AlZr (P-6m2), (11-20) surface, 6.1 Å film; vdW-DF; mean density of states in a window of roughly ±0.2 eV centred on E$_{F}$ 0.673 states/eV per atom
B1 potassium fluoride, (001) surface, 15.9 Å thin film; HSE06@PBE; ionization energy 7.83 eV; vs experiment: KF (Fm-3m): ionisation energy 10.44 eV (photoelectric threshold)
Zr$_{8}$C$_{3}$N$_{5}$ (Cm); PET-OMat-S (machine-learned potential); bulk modulus B$_{0}$ 230 GPa
wurtzite gallium mononitride (P6$_{3}$mc), (10$\bar{1}$0) surface, 11.0 Å thin film; DFT (PBEsol); ionization energy 5.75 eV; vs experiment: GaN (P63mc): ionisation energy 7.5 eV (p-type; sum of electron affinity and band gap)